{"formula": "O₆Si₂Ti", "sg": "C222, orthorhombic", "xc": "SCAN", "remark": "doubtful", "conduction-band effective mass [m_e]": 3.59}
{"formula": "half-Heusler GePtTi", "sg": "F4̄3m, cubic", "case": "+2.4% shear, axes [001] and [110]", "xc": "HSE06", "remark": "doubtful: the result may have an error that comes from the set-up or the analysis", "conduction-band effective mass [m_e]": 1.75}
{"formula": "CsH", "sg": "Pm-3m", "case": "+3% biaxial strain in the (111) plane", "xc": "WC", "remark": "doubtful", "conduction-band effective mass [m_e]": 0.40}
{"formula": "Cs2N3I", "sg": "P4/mbm", "xc": "r²SCAN", "conduction-band effective mass [m_e]": 0.65}